the reaction MoCp(CO)2(NO)* + O* → Mo(cyclo[CCHCHCHCH])(CO)2(NO)* + OH* on Mo(110) precovered with 4.6 O per nm², 1.75 nm² cell by harmonic transition-state theory on optB88-vdW//rev-vdW-DF2 (remark: the same calculation in rev-vdW-DF2 missed its lab check on clean surfaces' barriers; the barrier may be too high, as the path starts above the reactants' lowest state; may be too fast, as any rise to the separated fragments isn't counted) → log10 of the forward reaction rate per site in s⁻¹ at unit coverages and 200 °C -16.8, log10 of the forward reaction rate per site in s⁻¹ at unit coverages and 300 °C -11.5, log10 of the forward reaction rate per site in s⁻¹ at unit coverages and 400 °C -7.8
elementary step Ir(acac)(CO)₂* → Ir(acac)(CO)* + CO* on the iridium (211) surface predosed with 4.4 Al per nm², 1.82 nm² cell, acac: acetylacetonate by harmonic transition-state theory on r2SCAN+rVV10//rev-vdW-DF2 (remark: the same calculation in rev-vdW-DF2 missed its lab check on clean surfaces' barriers; an adsorbed state may be short-lived; only an estimate, as no saddle converged; may be too fast, as any rise to the separated fragments isn't counted) → log10 of the forward rate constant in s⁻¹ at 200 °C 2.5, log10 of the forward rate constant in s⁻¹ at 300 °C 4.1, log10 of the forward rate constant in s⁻¹ at 400 °C 5.3
reaction Al(hfac)(CH3)2* → Al(hfac)(CH3)* + CH3* on Rh(111), hfac: hexafluoroacetylacetonate by harmonic transition-state theory on RPBE//rev-vdW-DF2 (remark: a bond is so stretched that an adsorbate may be little more than its pieces; the reactant is unbound in this method, so this means little) → log10 of the forward rate constant in s⁻¹ at 200 °C 12.4, log10 of the forward rate constant in s⁻¹ at 300 °C 12.5, log10 of the forward rate constant in s⁻¹ at 400 °C 12.6
the reaction HCOOH* → CHOH* + O* on Ru(0001) precovered with 1.3 dmbd per nm², 1.59 nm² cell, dmbd: 2,3-dimethylbutadiene by harmonic transition-state theory on r2SCAN+rVV10//rev-vdW-DF2 (remark: the same calculation in rev-vdW-DF2 missed its lab check on clean surfaces' barriers) → log10 of the forward rate constant in s⁻¹ at 200 °C 5.8, log10 of the forward rate constant in s⁻¹ at 300 °C 6.9, log10 of the forward rate constant in s⁻¹ at 400 °C 7.7